DFT results

B1 Pd2 [Pnnm], point defect Ag_Pd, 1 out of 16 by r2SCAN -> substitution energy 1.3 eV
scheelite-type ZrGeO4, point defect Ag_Ge, 1 out of 4 by PBEsol -> substitution energy 7.3 eV
Pt2 S3 [C2/m], point defect B_S (site 3 of 3), 1 out of 18 by GAM (remark: doubtful: it includes the strain energy of another functional's geometry) -> substitution energy 0.1 eV
Al1 In4 Sb5 [I-4], point defect Ti_Al, 1 out of 4 by PET-OMat-S (machine-learned potential) -> substitution energy 0.7 eV
Pt2 Se10 Sn2 Ti1 [P3m1], point defect Nb_Pt (site 1 of 2), 1 out of 6 by r2SCAN+rVV10 -> substitution energy -0.7 eV
Cu3 P1 [P63cm], point defect As_P, 1 out of 6 by r2SCAN -> substitution energy 0.5 eV
Zn7S4Se3 [R3m], As substituting for Se (site 1 of 3), 1 in 9 by optB88-vdW (remark: doubtful: it includes the strain energy of another functional's geometry) -> substitution energy 1.9 eV
S3 Sn1 Sr1 [R-3], point defect Sb_Sn, 1 out of 6 by PET-OMat-S (machine-learned potential) -> substitution energy 0.9 eV
Al5 Ba4 In1 Sr1 [P-6m2], point defect Y_Ba (14-fold site), 1 out of 12 by r2SCAN (remark: doubtful) -> substitution energy -0.2 eV
P1 S4 Sc1, point defect Pb_Sc in a sheet, 1 out of 6 by PBEsol -> substitution energy 4.7 eV
C5 Ta2 Zr4 [C2/m], point defect N_C (site 2 of 3), 1 out of 15 by PBEsol -> substitution energy -1.7 eV
Hf4SnSe8Te2 [P3m1], Sb substituting for Te (site 1 of 2), 1 in 6 by rVV10 -> substitution energy 1.4 eV
As1 Br1 Hg3 S4 [P63mc], point defect In_Hg, 1 out of 12 by vdW-DF-C09 (remark: doubtful: it includes the strain energy of another functional's geometry) -> substitution energy 0.4 eV
chalcopyrite MgSiP2, point defect Nb_Si, 1 out of 10 by PET-OMat-S (machine-learned potential) -> substitution energy 0.9 eV
P1 Pt3 Y1 [Pm], point defect S_P, 1 out of 6 by HSE06 -> substitution energy 1.5 eV
Ba1 Ca1 In1 Zn1 [F-43m], point defect Na_Ca, 1 out of 8 by HSE06 (remark: doubtful) -> substitution energy 0.9 eV